Q: What does r²SCAN give for In8BiAs7 (F-43m) (remark: without scattering by electrons; metallic, and in good metals electrons carry most of the heat; the lattice part leaves out scattering by electrons, so may be too high)?
A: The κ_L along a at 300 K (BTE, r2SCAN) is 8.74 W/mK, the r2SCAN lattice thermal conductivity κ_L in the b direction at 300 K from the phonon Boltzmann equation is 8.74 W/mK, the κ_L along c at 300 K (r2SCAN-BTE) is 8.74 W/mK, the direction-averaged phonon thermal conductivity of the isotopically pure crystal at 300 K from the Boltzmann transport equation with r2SCAN is 8.75 W/mK and the largest principal value of the r2SCAN BTE lattice thermal conductivity tensor at 300 K is 8.74 W/mK.

Task: estimate the r²SCAN result for calcium-ferrite-type Ga2CaO4 (Pnma, no. 62).
Answer: κ_L along a at 300 K (BTE, r2SCAN) 6.71 W/mK, r2SCAN lattice thermal conductivity κ_L in the b direction at 300 K from the phonon Boltzmann equation 10.68 W/mK, κ_L along c at 300 K (r2SCAN-BTE) 6.21 W/mK, κ-weighted median phonon MFP (r2SCAN, BTE, 300 K) 24.8 nm, direction-averaged phonon thermal conductivity of the isotopically pure crystal at 300 K from the Boltzmann transport equation with r2SCAN 7.93 W/mK and r2SCAN BTE 4ph share of heat-carrying phonon scattering at T = 300 K 3.5 %

Task: estimate the r²SCAN result for ordered Mg0.4Cd0.6Te0.2S0.8 (I-4m2, no. 119).
Answer: κ_L along a at 300 K (BTE, r2SCAN) 5.70 W/mK, r2SCAN lattice thermal conductivity κ_L in the b direction at 300 K from the phonon Boltzmann equation 5.70 W/mK, κ_L along c at 300 K (r2SCAN-BTE) 2.24 W/mK, κ-weighted median phonon MFP (r2SCAN, BTE, 300 K) 42.3 nm, direction-averaged phonon thermal conductivity of the isotopically pure crystal at 300 K from the Boltzmann transport equation with r2SCAN 4.66 W/mK and r2SCAN BTE 4ph share of heat-carrying phonon scattering at T = 300 K 17.3 %

Q: What does r2SCAN+rVV10 give for SnNaN (P63mc, no. 186)?
A: The κ_L along a at 300 K (BTE, r2SCAN) is 21.30 W/mK, the r2SCAN lattice thermal conductivity κ_L in the b direction at 300 K from the phonon Boltzmann equation is 21.30 W/mK, the κ_L along c at 300 K (r2SCAN-BTE) is 4.56 W/mK, the κ-weighted median phonon MFP (r2SCAN, BTE, 300 K) is 44.2 nm, the direction-averaged phonon thermal conductivity of the isotopically pure crystal at 300 K from the Boltzmann transport equation with r2SCAN is 17.33 W/mK and the r2SCAN BTE 4ph share of heat-carrying phonon scattering at T = 300 K is 12.3 %.

Task: estimate the r²SCAN result for CuZn2InSe4 (I-42m).
Answer: κ_L along a at 300 K (BTE, r2SCAN) 8.23 W/mK, r2SCAN lattice thermal conductivity κ_L in the b direction at 300 K from the phonon Boltzmann equation 8.23 W/mK, κ_L along c at 300 K (r2SCAN-BTE) 8.28 W/mK, κ-weighted median phonon MFP (r2SCAN, BTE, 300 K) 120.8 nm, direction-averaged phonon thermal conductivity of the isotopically pure crystal at 300 K from the Boltzmann transport equation with r2SCAN 8.35 W/mK and r2SCAN BTE 4ph share of heat-carrying phonon scattering at T = 300 K 14.6 %

Task: estimate the r2SCAN+rVV10 result for Ga4MnCdS8 (P-4, no. 81) (remark: without scattering by spins).
Answer: κ_L along a at 300 K (BTE, r2SCAN) 6.86 W/mK, r2SCAN lattice thermal conductivity κ_L in the b direction at 300 K from the phonon Boltzmann equation 6.86 W/mK, κ_L along c at 300 K (r2SCAN-BTE) 7.48 W/mK, direction-averaged phonon thermal conductivity of the isotopically pure crystal at 300 K from the Boltzmann transport equation with r2SCAN 7.19 W/mK and largest principal value of the r2SCAN BTE lattice thermal conductivity tensor at 300 K 7.48 W/mK

Task: estimate the r²SCAN result for HfGeO4 (I41/a, no. 88).
Answer: κ_L along a at 300 K (BTE, r2SCAN) 13.83 W/mK, r2SCAN lattice thermal conductivity κ_L in the b direction at 300 K from the phonon Boltzmann equation 13.83 W/mK, κ_L along c at 300 K (r2SCAN-BTE) 9.72 W/mK, κ-weighted median phonon MFP (r2SCAN, BTE, 300 K) 57.1 nm, direction-averaged phonon thermal conductivity of the isotopically pure crystal at 300 K from the Boltzmann transport equation with r2SCAN 12.59 W/mK and r2SCAN BTE 4ph share of heat-carrying phonon scattering at T = 300 K 1.9 %

Task: estimate the r²SCAN result for SnTi2CaO6 (Amm2, no. 38).
Answer: κ_L along a at 300 K (BTE, r2SCAN) 6.79 W/mK, r2SCAN lattice thermal conductivity κ_L in the b direction at 300 K from the phonon Boltzmann equation 5.46 W/mK, κ_L along c at 300 K (r2SCAN-BTE) 3.36 W/mK, κ-weighted median phonon MFP (r2SCAN, BTE, 300 K) 21.5 nm, direction-averaged phonon thermal conductivity of the isotopically pure crystal at 300 K from the Boltzmann transport equation with r2SCAN 5.25 W/mK and r2SCAN BTE 4ph share of heat-carrying phonon scattering at T = 300 K 5.5 %

Task: estimate the r²SCAN result for wolframite-type ScTaO4 (P2/c).
Answer: κ_L along a at 300 K (BTE, r2SCAN) 9.71 W/mK, r2SCAN lattice thermal conductivity κ_L in the b direction at 300 K from the phonon Boltzmann equation 6.75 W/mK, κ_L along c at 300 K (r2SCAN-BTE) 11.85 W/mK, κ-weighted median phonon MFP (r2SCAN, BTE, 300 K) 41.6 nm, direction-averaged phonon thermal conductivity of the isotopically pure crystal at 300 K from the Boltzmann transport equation with r2SCAN 9.45 W/mK and r2SCAN BTE 4ph share of heat-carrying phonon scattering at T = 300 K 3.3 %

Q: What does r²SCAN give for BeAl2SiN4 (I-42m)?
A: The κ_L along a at 300 K (BTE, r2SCAN) is 101.99 W/mK, the r2SCAN lattice thermal conductivity κ_L in the b direction at 300 K from the phonon Boltzmann equation is 101.99 W/mK, the κ_L along c at 300 K (r2SCAN-BTE) is 118.41 W/mK, the κ-weighted median phonon MFP (r2SCAN, BTE, 300 K) is 127.2 nm, the direction-averaged phonon thermal conductivity of the isotopically pure crystal at 300 K from the Boltzmann transport equation with r2SCAN is 108.59 W/mK and the r2SCAN BTE 4ph share of heat-carrying phonon scattering at T = 300 K is 2.4 %.

Task: estimate the r2SCAN+rVV10 result for Cd2ZnS3 (Cc).
Answer: κ_L along a at 300 K (BTE, r2SCAN) 7.59 W/mK, r2SCAN lattice thermal conductivity κ_L in the b direction at 300 K from the phonon Boltzmann equation 6.68 W/mK, κ_L along c at 300 K (r2SCAN-BTE) 7.26 W/mK, κ-weighted median phonon MFP (r2SCAN, BTE, 300 K) 143.7 nm, direction-averaged phonon thermal conductivity of the isotopically pure crystal at 300 K from the Boltzmann transport equation with r2SCAN 7.41 W/mK and r2SCAN BTE 4ph share of heat-carrying phonon scattering at T = 300 K 23.3 %

Task: estimate the r²SCAN result for Ga2CuAsTe2 (I-4m2, no. 119).
Answer: κ_L along a at 300 K (BTE, r2SCAN) 15.28 W/mK, r2SCAN lattice thermal conductivity κ_L in the b direction at 300 K from the phonon Boltzmann equation 15.28 W/mK, κ_L along c at 300 K (r2SCAN-BTE) 9.11 W/mK, κ-weighted median phonon MFP (r2SCAN, BTE, 300 K) 112.2 nm, direction-averaged phonon thermal conductivity of the isotopically pure crystal at 300 K from the Boltzmann transport equation with r2SCAN 13.61 W/mK and r2SCAN BTE 4ph share of heat-carrying phonon scattering at T = 300 K 14.0 %

Q: What does r2SCAN+rVV10 give for PdTeIBr (P-1)?
A: The κ_L along a at 300 K (BTE, r2SCAN) is 1.77 W/mK, the r2SCAN lattice thermal conductivity κ_L in the b direction at 300 K from the phonon Boltzmann equation is 1.85 W/mK, the κ_L along c at 300 K (r2SCAN-BTE) is 0.79 W/mK, the κ-weighted median phonon MFP (r2SCAN, BTE, 300 K) is 14.2 nm, the direction-averaged phonon thermal conductivity of the isotopically pure crystal at 300 K from the Boltzmann transport equation with r2SCAN is 1.44 W/mK and the r2SCAN BTE 4ph share of heat-carrying phonon scattering at T = 300 K is 10.0 %.

Task: estimate the r²SCAN result for ordered MgSnAs1.5P0.5 (C2, no. 5).
Answer: κ_L along a at 300 K (BTE, r2SCAN) 13.41 W/mK, r2SCAN lattice thermal conductivity κ_L in the b direction at 300 K from the phonon Boltzmann equation 12.22 W/mK, κ_L along c at 300 K (r2SCAN-BTE) 11.97 W/mK, κ-weighted median phonon MFP (r2SCAN, BTE, 300 K) 211.1 nm, direction-averaged phonon thermal conductivity of the isotopically pure crystal at 300 K from the Boltzmann transport equation with r2SCAN 13.06 W/mK and r2SCAN BTE 4ph share of heat-carrying phonon scattering at T = 300 K 8.6 %

Task: estimate the r²SCAN result for ordered ZnTe0.25Se0.5S0.25 (I-42m, no. 121).
Answer: κ_L along a at 300 K (BTE, r2SCAN) 12.45 W/mK, r2SCAN lattice thermal conductivity κ_L in the b direction at 300 K from the phonon Boltzmann equation 12.45 W/mK, κ_L along c at 300 K (r2SCAN-BTE) 12.89 W/mK, κ-weighted median phonon MFP (r2SCAN, BTE, 300 K) 183.4 nm, direction-averaged phonon thermal conductivity of the isotopically pure crystal at 300 K from the Boltzmann transport equation with r2SCAN 13.16 W/mK and r2SCAN BTE 4ph share of heat-carrying phonon scattering at T = 300 K 13.8 %

Q: What does r²SCAN give for ordered Mg0.5Hg0.25Cd0.25Se (I-42m, no. 121)?
A: The κ_L along a at 300 K (BTE, r2SCAN) is 2.53 W/mK, the r2SCAN lattice thermal conductivity κ_L in the b direction at 300 K from the phonon Boltzmann equation is 2.53 W/mK, the κ_L along c at 300 K (r2SCAN-BTE) is 1.50 W/mK, the κ-weighted median phonon MFP (r2SCAN, BTE, 300 K) is 20.8 nm, the direction-averaged phonon thermal conductivity of the isotopically pure crystal at 300 K from the Boltzmann transport equation with r2SCAN is 2.23 W/mK and the r2SCAN BTE 4ph share of heat-carrying phonon scattering at T = 300 K is 25.1 %.

Task: estimate the r²SCAN result for ZnMg2As2 (P3m1, no. 156).
Answer: κ_L along a at 300 K (BTE, r2SCAN) 2.07 W/mK, r2SCAN lattice thermal conductivity κ_L in the b direction at 300 K from the phonon Boltzmann equation 2.07 W/mK, κ_L along c at 300 K (r2SCAN-BTE) 1.20 W/mK, κ-weighted median phonon MFP (r2SCAN, BTE, 300 K) 8.7 nm, direction-averaged phonon thermal conductivity of the isotopically pure crystal at 300 K from the Boltzmann transport equation with r2SCAN 1.80 W/mK and r2SCAN BTE 4ph share of heat-carrying phonon scattering at T = 300 K 12.1 %

Task: estimate the r²SCAN result for Nb4Ra5O15 (P-3m1, no. 164).
Answer: κ_L along a at 300 K (BTE, r2SCAN) 1.63 W/mK, r2SCAN lattice thermal conductivity κ_L in the b direction at 300 K from the phonon Boltzmann equation 1.63 W/mK, κ_L along c at 300 K (r2SCAN-BTE) 1.17 W/mK, κ-weighted median phonon MFP (r2SCAN, BTE, 300 K) 8.5 nm, direction-averaged phonon thermal conductivity of the isotopically pure crystal at 300 K from the Boltzmann transport equation with r2SCAN 1.48 W/mK and r2SCAN BTE 4ph share of heat-carrying phonon scattering at T = 300 K 18.2 %

Task: estimate the r²SCAN result for MgSnN2 (Pna21).
Answer: κ_L along a at 300 K (BTE, r2SCAN) 43.67 W/mK, r2SCAN lattice thermal conductivity κ_L in the b direction at 300 K from the phonon Boltzmann equation 43.35 W/mK, κ_L along c at 300 K (r2SCAN-BTE) 47.83 W/mK, κ-weighted median phonon MFP (r2SCAN, BTE, 300 K) 395.7 nm, direction-averaged phonon thermal conductivity of the isotopically pure crystal at 300 K from the Boltzmann transport equation with r2SCAN 49.69 W/mK and r2SCAN BTE 4ph share of heat-carrying phonon scattering at T = 300 K 2.5 %

Q: What does r2SCAN+rVV10 give for WYN2 (Pnma, no. 62) (remark: without scattering by electrons; metallic, and in good metals electrons carry most of the heat; the lattice part leaves out scattering by electrons, so may be too high)?
A: The κ_L along a at 300 K (BTE, r2SCAN) is 19.54 W/mK, the r2SCAN lattice thermal conductivity κ_L in the b direction at 300 K from the phonon Boltzmann equation is 37.57 W/mK, the κ_L along c at 300 K (r2SCAN-BTE) is 18.70 W/mK, the direction-averaged phonon thermal conductivity of the isotopically pure crystal at 300 K from the Boltzmann transport equation with r2SCAN is 25.82 W/mK and the largest principal value of the r2SCAN BTE lattice thermal conductivity tensor at 300 K is 37.57 W/mK.

Task: estimate the r2SCAN+rVV10 result for AuY3O (Cmcm, no. 63) (remark: without scattering by electrons; metallic, and in good metals electrons carry most of the heat; the lattice part leaves out scattering by electrons, so may be too high).
Answer: κ_L along a at 300 K (BTE, r2SCAN) 3.39 W/mK, r2SCAN lattice thermal conductivity κ_L in the b direction at 300 K from the phonon Boltzmann equation 2.18 W/mK, κ_L along c at 300 K (r2SCAN-BTE) 2.24 W/mK, direction-averaged phonon thermal conductivity of the isotopically pure crystal at 300 K from the Boltzmann transport equation with r2SCAN 2.60 W/mK and largest principal value of the r2SCAN BTE lattice thermal conductivity tensor at 300 K 3.39 W/mK

Q: What does r2SCAN+rVV10 give for CdLaRbTe3 (Cmcm, no. 63)?
A: The κ_L along a at 300 K (BTE, r2SCAN) is 1.38 W/mK, the r2SCAN lattice thermal conductivity κ_L in the b direction at 300 K from the phonon Boltzmann equation is 0.33 W/mK, the κ_L along c at 300 K (r2SCAN-BTE) is 0.75 W/mK, the κ-weighted median phonon MFP (r2SCAN, BTE, 300 K) is 11.5 nm, the direction-averaged phonon thermal conductivity of the isotopically pure crystal at 300 K from the Boltzmann transport equation with r2SCAN is 0.83 W/mK and the r2SCAN BTE 4ph share of heat-carrying phonon scattering at T = 300 K is 14.4 %.

Q: What does r²SCAN give for GaY3S2 (Immm, no. 71) (remark: without scattering by electrons; metallic, and in good metals electrons carry most of the heat; the lattice part leaves out scattering by electrons, so may be too high)?
A: The κ_L along a at 300 K (BTE, r2SCAN) is 12.25 W/mK, the r2SCAN lattice thermal conductivity κ_L in the b direction at 300 K from the phonon Boltzmann equation is 18.44 W/mK, the κ_L along c at 300 K (r2SCAN-BTE) is 10.60 W/mK, the direction-averaged phonon thermal conductivity of the isotopically pure crystal at 300 K from the Boltzmann transport equation with r2SCAN is 13.94 W/mK and the largest principal value of the r2SCAN BTE lattice thermal conductivity tensor at 300 K is 18.44 W/mK.

Q: What does r²SCAN give for cubic perovskite CaCsF3?
A: The κ_L along a at 300 K (BTE, r2SCAN) is 2.90 W/mK, the r2SCAN lattice thermal conductivity κ_L in the b direction at 300 K from the phonon Boltzmann equation is 2.90 W/mK, the κ_L along c at 300 K (r2SCAN-BTE) is 2.90 W/mK, the κ-weighted median phonon MFP (r2SCAN, BTE, 300 K) is 4.5 nm, the direction-averaged phonon thermal conductivity of the isotopically pure crystal at 300 K from the Boltzmann transport equation with r2SCAN is 2.91 W/mK and the r2SCAN BTE 4ph share of heat-carrying phonon scattering at T = 300 K is 17.0 %.